Calculated properties

PBEsol run on amorphous SiO2 with 4.1 OH per nm², band of the O-C stretch of CH3 bonded to O (mixed with the Si-O stretch of O bonded to Hf and Si; the 3rd highest in wavenumber of 3 such; 2 modes per cell) at the reacting site before the step O-H* + O-Hf(OMe)3* → (O)2Hf(OMe)2* + MeOH (earlier: Hf(OMe)4 monomer binds at O-H and loses OMe as MeOH), 1.5 nm² cell (remark: not checked against measurements; one small patch, and a learned potential made the glass; rough, from few k-points) finished: in-plane IR intensity per cell (x + y) = 300 km/mol
PBEsol run on clean Si(001)-2×1, band of the rock of GeH2 bonded to two Ge (mixed with the wag of H bonded to Ge and Si; one mode per cell) at the reacting site after the step Ge2H6(g) → Ge2H5* + H* (at the two atoms of one dimer (bare Ge and bare Ge)), 2.4 nm² cell (remark: not checked against measurements; the product may have lower forms) finished: per-cell infrared absorption intensity for light polarized normal to the surface = 0.4 km/mol